Calculated properties

| Formula | Case | Method | Remark | Result |
|---|---|---|---|---|
| amorphous In-Ga mixed oxide with a molar In-to-Ga ratio of 2:1 | In atom (neighbours O at 2.05, 2.17, 2.19, 2.21 and 2.37 Å; H at 1.89 Å; nearest metal Ga at 3.11 Å; 1.89 Å from the defect) at an O vacancy holding two H (charge +2; as one H on metal and a hydroxyl; the missing O was bonded to 3 In and 1 Ga; nearest metals In at 2.1 Å, Ga at 2.1 Å, In at 2.4 Å, In at 2.6 Å and In at 3.3 Å) | LAK ΔSCF on r2SCAN geometries | not checked against measurements; a learned potential made the glass; without the cell's charged background, about 0.2 eV higher per unit of positive charge | In 3d binding energy relative to the average for indium in the defect-free film 0.11 eV |
| In-Ga-Zn oxide (amorphous, 4:2:3 metal atomic ratio) | In atom (neighbours O at 2.16, 2.17, 2.20, 2.25 and 2.26 Å; H at 1.86 Å; nearest metal In at 3.16 Å; 1.86 Å from the defect) at interstitial H (charge -1; as H on metal; nearest metals In at 1.9 Å, In at 2.1 Å, In at 3.0 Å, Zn at 3.3 Å and Ga at 3.6 Å) | LAK ΔSCF on r2SCAN geometries | not checked against measurements; a learned potential made the glass; usually not the lowest form at this charge; without the cell's charged background, about 0.2 eV higher per unit of positive charge | In 3d binding energy relative to the average for indium in the defect-free film -0.44 eV |
| low-density a-InGaZnO₄ (ρ = 5.24 g/cm³) | In atom (neighbours O at 2.10, 2.12, 2.15, 2.23, 2.29 and 2.38 Å; nearest metal Zn at 3.14 Å), defect-free, melt-quenched sample 5 | r2SCAN ΔSCF | not checked against measurements; a learned potential made the glass | In 3d binding energy relative to the average for indium in the defect-free film -0.09 eV |
| amorphous In-Ga oxide (In:Ga = 3:1) | metal atom (of those within 4 Å) whose 1s level changes most at interstitial H (charge +1) | r2SCAN ΔSCF | not checked against measurements; a learned potential made the glass; without the cell's charged background, about 0.2 eV higher per unit of positive charge; some sites include a lasting rearrangement of the glass | mean In 3d core-level binding-energy shift over 12 In sites (relative to the In mean in the defect-free film) 0.15 eV; ΔE_B(In 3d) relative to the In average in the defect-free film (minimum of 12 In sites) -0.44 eV; E_b(In 3d, highest of 12 In sites) − E_b(In 3d, defect-free film mean) 0.68 eV; In 3d XPS binding-energy shift from the element's average in the defect-free film (mean over the 4 sites 5-fold coordinated by O) 0.27 eV; In 3d XPS binding-energy shift from the element's average in the defect-free film (mean over the 7 sites 6-fold coordinated by O) 0.11 eV |
| bixbyite In₂O₃ | Ge incorporated on the In sublattice, charge +1, on the In site with 6 O at 2.18 Å, atom: In with 6 O at 2.11 to 2.29 Å, 3.3 Å from the defect | HSE06 ΔSCF on r2SCAN geometries | such values missed their lab check, which had only other elements | In 3d XPS chemical shift vs. the equivalent site in the defect-free crystal 0.45 eV; In 3d core-level binding energy shift relative to the average over In sites in the perfect crystal 0.46 eV |
| CuAu-I ordered In₀.₅Ga₀.₅As | vacancy–H complex (Va_As–Hᵢ), In and Ga in alternate (001) planes (the real alloy is mostly random), charge 0, atom: In with 3 As at 2.67 to 2.78 Å and 1 In at 2.97 Å, 2.2 Å from the defect | HSE06 ΔSCF on r2SCAN geometries | such values missed their lab check, which had only other elements; one k-point can split like atoms by about 0.3 eV | change in indium 3d binding energy from its perfect-crystal value -0.12 eV |
| In-Ga-Zn oxide (amorphous, 2:1:2 metal atomic ratio) | In atom (neighbours O at 2.05, 2.19, 2.21, 2.31 and 2.49 Å; H at 1.84 Å; nearest metal In at 2.94 Å; 1.84 Å from the defect) at an O vacancy holding one H (charge -1; as H on metal; the missing O was bonded to 2 In and 2 Zn; nearest metals In at 2.2 Å, In at 2.2 Å, Zn at 2.5 Å, Zn at 2.9 Å and Zn at 3.0 Å) | HSE06 ΔSCF on r2SCAN geometries | not checked against measurements; a learned potential made the glass; it may ionize in a larger cell; metals trap two of the electrons, and in HSE06 such forms are almost never as stable as charge +1; includes a lasting rearrangement of the glass; without the cell's charged background, about 0.2 eV higher per unit of positive charge | In 3d binding energy relative to the average for indium in the defect-free film -0.28 eV |
| In-Ga-Zn oxide (amorphous, 3:1:2 metal atomic ratio) | In atom (neighbours O at 2.11, 2.11, 2.13, 2.13 and 2.28 Å; nearest metal Zn at 3.02 Å), defect-free, melt-quenched sample 4 | HSE06 ΔSCF on r2SCAN geometries | not checked against measurements; a learned potential made the glass | In 3d binding energy relative to the average for indium in the defect-free film 0.31 eV |
| In-Ga-Zn oxide (amorphous, 1:2:1 metal atomic ratio) | In atom (with a share of the trapped electrons; neighbours O at 2.07, 2.15 and 2.27 Å; nearest metal Ga at 2.70 Å; 2.58 Å from the defect) at interstitial H (charge -1; as a hydroxyl; nearest metals In at 2.6 Å, Ga at 2.6 Å, In at 2.6 Å, Ga at 2.9 Å and Ga at 3.3 Å) | LAK ΔSCF on r2SCAN geometries | not checked against measurements; a learned potential made the glass; metals trap two of the electrons, and in HSE06 such forms are almost never as stable as charge +1; includes a lasting rearrangement of the glass; without the cell's charged background, about 0.2 eV higher per unit of positive charge | In 3d binding energy relative to the average for indium in the defect-free film 0.08 eV |
| amorphous In-Zn mixed oxide with a molar In-to-Zn ratio of 1:1 | In atom (with a share of the trapped electrons; neighbours O at 2.18, 2.26, 2.26, 2.34 and 2.43 Å; nearest metal In at 2.80 Å; 2.59 Å from the defect) at interstitial H (charge -1; as a hydroxyl; nearest metals In at 2.6 Å, In at 2.6 Å, Zn at 2.7 Å, In at 2.7 Å and Zn at 2.7 Å) | HSE06 ΔSCF on r2SCAN geometries | not checked against measurements; a learned potential made the glass; the structure isn't a minimum in HSE06; it may ionize in a larger cell; metals trap two of the electrons, and in HSE06 such forms are almost never as stable as charge +1; includes a lasting rearrangement of the glass; without the cell's charged background, about 0.2 eV higher per unit of positive charge | In 3d binding energy relative to the average for indium in the defect-free film -0.08 eV |
| amorphous HfO₂ on an amorphous InGaZnO₄ substrate | In atom (bonded to 5 O at 2.08 to 2.18 Å; 2.6 Å from the defect's centre; 4.5 Å into the amorphous InGaZnO4 from the interface) at an O vacancy (charge 0; 5.2 Å into the amorphous InGaZnO4 from the interface) in a stack | r2SCAN ΔSCF on HSE06 geometries | atoms' shifts narrowly missed their lab check; one small model of the interface | In 3d core-level shift with respect to the mean binding energy in the interior of a-InGaZnO₄ without the defect 0.01 eV |
| In-Ga-Zn oxide (amorphous, 3:2:1 metal atomic ratio) | In atom (neighbours O at 2.06, 2.08, 2.12, 2.54 and 2.54 Å; H at 1.74 Å; nearest metal Zn at 3.03 Å; 1.74 Å from the defect) at interstitial H (charge -1; as H on metal; nearest metals In at 1.7 Å, In at 2.0 Å, Ga at 2.6 Å, Ga at 2.7 Å and Ga at 3.5 Å) | HSE06 ΔSCF on r2SCAN geometries | not checked against measurements; a learned potential made the glass; usually not the lowest form at this charge; without the cell's charged background, about 0.2 eV higher per unit of positive charge | In 3d binding energy relative to the average for indium in the defect-free film -0.47 eV |
| amorphous In-Ga-Zn oxide (In:Ga:Zn = 10:1:1) | In atom (with a share of the trapped electrons; neighbours O at 2.13, 2.14, 2.35 and 2.55 Å; nearest metal In at 2.91 Å; 5.1 Å from the defect) at an O vacancy holding one H (charge -1; as H on metal; the missing O was bonded to 4 In; nearest metals In at 2.2 Å, In at 2.2 Å, In at 2.2 Å, In at 2.3 Å and In at 3.6 Å) | r2SCAN ΔSCF | not checked against measurements; a learned potential made the glass; it may ionize in a larger cell; metals trap two of the electrons, and in HSE06 such forms are almost never as stable as charge +1; without the cell's charged background, about 0.2 eV higher per unit of positive charge | In 3d binding energy relative to the average for indium in the defect-free film -0.44 eV |
| amorphous In-Zn mixed oxide with a molar In-to-Zn ratio of 5:1 | In atom (with a share of the trapped electrons; neighbours O at 2.16, 2.18, 2.18, 2.27 and 2.30 Å; nearest metal In at 3.08 Å; 2.84 Å from the defect) at interstitial H (charge -1; as a hydroxyl; nearest metals In at 2.7 Å, In at 2.8 Å, In at 2.8 Å, In at 2.8 Å and In at 2.9 Å) | LAK ΔSCF on r2SCAN geometries | not checked against measurements; a learned potential made the glass; metals trap two of the electrons, and in HSE06 such forms are almost never as stable as charge +1; includes a lasting rearrangement of the glass; without the cell's charged background, about 0.2 eV higher per unit of positive charge | In 3d binding energy relative to the average for indium in the defect-free film -0.11 eV |
| In-Ga-Zn oxide (amorphous, 2:3:1 metal atomic ratio) | In atom (with a share of the trapped electrons; neighbours O at 2.12, 2.15, 2.23 and 2.42 Å; nearest metal In at 2.95 Å; 1.82 Å from the defect) at an O vacancy holding one H (charge -1; as H on metal; the missing O was bonded to 2 In, 1 Ga and 1 Zn; nearest metals In at 1.5 Å, In at 1.8 Å, In at 2.6 Å, In at 2.8 Å and Ga at 3.4 Å) | r2SCAN ΔSCF | not checked against measurements; a learned potential made the glass; metals trap two of the electrons, and in HSE06 such forms are almost never as stable as charge +1; without the cell's charged background, about 0.2 eV higher per unit of positive charge | In 3d binding energy relative to the average for indium in the defect-free film 0.21 eV |
| amorphous In-Ga mixed oxide with a molar In-to-Ga ratio of 1:1 | In atom (neighbours O at 2.10, 2.12, 2.18, 2.19, 2.24 and 2.28 Å; nearest metal Ga at 3.21 Å), defect-free, melt-quenched sample 1 | LAK ΔSCF on r2SCAN geometries | not checked against measurements; a learned potential made the glass | In 3d binding energy relative to the average for indium in the defect-free film -0.24 eV |
| amorphous In-Ga-Zn oxide (In:Ga:Zn = 2:1:1) | In atom (neighbours O at 2.10, 2.11, 2.16, 2.24, 2.24 and 2.42 Å; nearest metal Zn at 3.26 Å), defect-free, quenched sample 6 | r2SCAN ΔSCF | not checked against measurements; a learned potential made the glass | In 3d binding energy relative to the average for indium in the defect-free film -0.36 eV |
| amorphous In-Ga-Zn oxide (In:Ga:Zn = 1:1:2) | In atom (with a share of the trapped electrons; neighbours O at 2.05, 2.12, 2.22 and 2.36 Å; nearest metal In at 2.74 Å; 2.78 Å from the defect) at interstitial H (charge -1; as a hydroxyl; nearest metals Ga at 2.4 Å, In at 2.7 Å, In at 2.8 Å, Zn at 3.0 Å and In at 3.0 Å) | LAK ΔSCF on r2SCAN geometries | not checked against measurements; a learned potential made the glass; it may ionize in a larger cell; metals trap two of the electrons, and in HSE06 such forms are almost never as stable as charge +1; includes a lasting rearrangement of the glass; without the cell's charged background, about 0.2 eV higher per unit of positive charge | In 3d binding energy relative to the average for indium in the defect-free film -0.50 eV |
| amorphous In-Zn mixed oxide with a molar In-to-Zn ratio of 1:5 | In atom (neighbours O at 2.04, 2.08, 2.12, 2.13 and 2.20 Å; nearest metal Zn at 2.86 Å), defect-free, melt-quenched sample 2 | LAK ΔSCF on r2SCAN geometries | not checked against measurements; a learned potential made the glass | In 3d binding energy relative to the average for indium in the defect-free film -0.57 eV |
| In-Ga-Zn oxide (amorphous, 3:1:1 metal atomic ratio) | In atom (with a share of the trapped electrons; neighbours O at 2.10, 2.16, 2.16, 2.18 and 2.52 Å; nearest metal Ga at 3.19 Å; 2.14 Å from the defect) at an O vacancy (charge 0; the missing O was bonded to 3 In and 1 Ga; nearest metals In at 2.1 Å, In at 2.1 Å, Ga at 2.2 Å, In at 2.4 Å and In at 2.6 Å) | LAK ΔSCF on r2SCAN geometries | not checked against measurements; a learned potential made the glass; it may ionize in a larger cell | In 3d binding energy relative to the average for indium in the defect-free film -0.46 eV |
| amorphous In-Zn mixed oxide with a molar In-to-Zn ratio of 1:3 | In atom (with a share of the trapped electrons; neighbours O at 2.16, 2.20, 2.27, 2.36 and 2.44 Å; nearest metal Zn at 3.07 Å; 1.9 Å from the defect) at an O vacancy (charge 0; the missing O was bonded to 2 In and 1 Zn; nearest metals Zn at 1.6 Å, In at 1.9 Å, In at 2.3 Å, Zn at 2.7 Å and Zn at 3.1 Å) | r2SCAN ΔSCF | not checked against measurements; a learned potential made the glass; it may ionize in a larger cell | In 3d binding energy relative to the average for indium in the defect-free film -0.40 eV |
| amorphous Al₂O₃ on an amorphous In₃GaZn₂O₈ substrate | In atom (bonded to 5 O at 2.05 to 2.20 Å; 3.5 Å from the defect's centre; 6.6 Å into the amorphous In3GaZn2O8 from the interface) at an O vacancy with added 2 H (charge +4; 5.7 Å into the amorphous In3GaZn2O8 from the interface) in a stack | PBEsol ΔSCF on HSE06 geometries | atoms' shifts narrowly missed their lab check; one small model of the interface; includes a wider rearrangement of the stack; the passivant doesn't stay bonded at the defect; the defect has rebonded away from its first site | ΔE_B(In 3d) relative to the same atom in the defect-free system 1.38 eV; initial-state In 3d binding energy shift relative to the same atom in the defect-free structure 1.39 eV; final-state (screening) contribution to the In 3d binding energy shift relative to the same atom in the defect-free structure -0.01 eV |
| amorphous In-Ga-Zn oxide (In:Ga:Zn = 5:1:3) | In atom (with a share of the trapped electrons; neighbours O at 2.21, 2.21, 2.22, 2.22 and 2.27 Å; nearest metal In at 2.84 Å; 2.5 Å from the defect) at an O vacancy holding one H (charge -1; as H on metal; the missing O was bonded to 3 In and 1 Zn; nearest metals In at 1.9 Å, Zn at 2.3 Å, In at 2.3 Å, In at 2.5 Å and In at 3.7 Å) | r2SCAN ΔSCF | not checked against measurements; a learned potential made the glass; it may ionize in a larger cell; metals trap two of the electrons, and in HSE06 such forms are almost never as stable as charge +1; without the cell's charged background, about 0.2 eV higher per unit of positive charge | In 3d binding energy relative to the average for indium in the defect-free film -0.46 eV |
| In-Ga-Zn oxide (amorphous, 4:1:1 metal atomic ratio) | In atom (with a share of the trapped electrons; neighbours O at 2.02, 2.14 and 2.19 Å; nearest metal Ga at 2.77 Å; 2.6 Å from the defect) at interstitial H (charge -1; as a hydroxyl; nearest metals In at 2.6 Å, In at 2.6 Å, Zn at 2.7 Å, In at 2.8 Å and In at 2.8 Å) | HSE06 ΔSCF on r2SCAN geometries | not checked against measurements; a learned potential made the glass; metals trap two of the electrons, and in HSE06 such forms are almost never as stable as charge +1; without the cell's charged background, about 0.2 eV higher per unit of positive charge | In 3d binding energy relative to the average for indium in the defect-free film -0.37 eV |